First-principles data

| crystal | system | functional | remark | result |
|---|---|---|---|---|
| polar orthorhombic (Pca21) Hf0.5Zr0.5O2 with Sn on 6.25% of the cation sites and uncompensated vacancies on 1.56% of the O sites | stress-free, one quasi-random Hf15Zr15Sn2O63 cell, uniform polarization reversal with the polar and spacer layers swapping roles | r2SCAN+rVV10 | not checked against measurements | relative energy of the reversed state (initial state = 0, dopants not redistributed) 18.9 meV per formula unit; ½ΔP on switching, c-axis component 50.2 μC/cm2 |
| polar orthorhombic (Pca21) Hf0.5Zr0.5O2 with Ti on 6.25% of the cation sites | (111) film at +2% biaxial strain, one quasi-random Hf15Zr15Ti2O64 cell, uniform polarization reversal with the polar and spacer layers swapping roles | r2SCAN+rVV10 | not checked against measurements | relative energy of the reversed state (initial state = 0, dopants not redistributed) 0.1 meV per formula unit; ½ΔP on switching, c-axis component 44.6 μC/cm2; spontaneous polarisation normal to the film surface, P_s,⊥ 25.5 μC/cm2 |
| Pca2₁ ZrO2 with 6.25% Ge on the cation sites | (111) film, -2% biaxial strain, Zr30Ge2O64 SQS cell, homogeneous polarization switching with polar and spacer layers interchanged | DFT-LDA | not checked against measurements | relative energy of the reversed state (initial state = 0, dopants not redistributed) 0.0 meV per formula unit; ½ΔP on switching, c-axis component 51.8 μC/cm2 |
| polar orthorhombic (Pca21) ZrO2 with Gd on 6.25% of the cation sites and Ta on 6.25% of the cation sites | no applied stress, one quasirandom Zr28Gd2Ta2O64 supercell, single-domain homogeneous reversal by way of the T phase (P4_2/nmc) | r2SCAN+rVV10 | not checked against measurements | relative energy of the reversed state (initial state = 0, dopants not redistributed) -4.2 meV per formula unit; ½ΔP on switching, c-axis component 52.9 μC/cm2 |
| polar orthorhombic (Pca21) Hf0.5Zr0.5O2 with Sc on 3.12% of the cation sites and Ta on 3.12% of the cation sites | zero stress, single Hf15Zr15ScTaO64 SQS cell, homogeneous polarization switching with polar and spacer layers interchanged | r²SCAN | not checked against measurements | relative energy of the reversed state (initial state = 0, dopants not redistributed) -0.2 meV per formula unit; ½ΔP on switching, c-axis component 51.8 μC/cm2 |
| polar orthorhombic (Pca21) ZrO2 with Y on 3.12% of the cation sites and Nb on 3.12% of the cation sites | zero stress, single Zr30YNbO64 SQS cell, homogeneous polarization switching with polar and spacer layers interchanged | r²SCAN | not checked against measurements | relative energy of the reversed state (initial state = 0, dopants not redistributed) 0.3 meV per formula unit; ½ΔP on switching, c-axis component 51.2 μC/cm2 |
| polar orthorhombic (Pca21) HfO2 with Fe on 12.5% of the cation sites and compensating vacancies on 3.12% of the O sites | stress-free, one quasi-random Hf28Fe4O62 cell, uniform polarization reversal with the polar and spacer layers swapping roles | r²SCAN | not checked against measurements; an electronic state is unsure | relative energy of the reversed state (initial state = 0, dopants not redistributed) 47.4 meV per formula unit; ½ΔP on switching, c-axis component 43.1 μC/cm2 |
| O-deficient orthorhombic Pca2_1 ZrO2 with uncompensated vacancies on 4.69% of the O sites | polarization flipped uniformly in a stress-free Zr32O61 cell, polar layers and nonpolar spacers trading roles | r2SCAN+rVV10 | not checked against measurements; an electronic state is unsure; a structure wasn't relaxed in its final electronic state | relative energy of the reversed state (initial state = 0, dopants not redistributed) 23.2 meV per formula unit |
| polar o-ZrO2 with 3.12% of the cations replaced by Mg and 1.56% of the O sites left vacant as compensation | (001) film, +1% biaxial strain, Zr31MgO63 SQS cell, homogeneous polarization switching with polar and spacer layers interchanged | r2SCAN+rVV10 | not checked against measurements | relative energy of the reversed state (initial state = 0, dopants not redistributed) 15.4 meV per formula unit; ½ΔP on switching, c-axis component 46.2 μC/cm2 |
| polar o-HfO2 with 6.25% of the cations replaced by Be and 3.12% of the O sites left vacant as compensation | zero stress, single Hf30Be2O62 SQS cell, homogeneous polarization switching with polar and spacer layers interchanged | DFT-LDA | not checked against measurements | relative energy of the reversed state (initial state = 0, dopants not redistributed) 7.6 meV per formula unit; ½ΔP on switching, c-axis component 44.1 μC/cm2 |
| polar o-ZrO2 with 3.12% of the cations replaced by Sr and 1.56% of the O sites left vacant as compensation | (001) film, +2% biaxial strain, Zr31SrO63 SQS cell, homogeneous polarization switching via the tetragonal phase | GGA-PBEsol | not checked against measurements; the tetragonal structure is no minimum here, so the path may pass by others | relative energy of the reversed state (initial state = 0, dopants not redistributed) 16.6 meV per formula unit; ½ΔP on switching, c-axis component 41.8 μC/cm2 |
| Pca2₁ Hf0.5Zr0.5O2 with 12.5% Te on the cation sites | zero stress, single Hf14Zr14Te4O64 SQS cell, homogeneous polarization switching with polar and spacer layers interchanged | r2SCAN+rVV10 | not checked against measurements | relative energy of the reversed state (initial state = 0, dopants not redistributed) 7.4 meV per formula unit; ½ΔP on switching, c-axis component 44.1 μC/cm2 |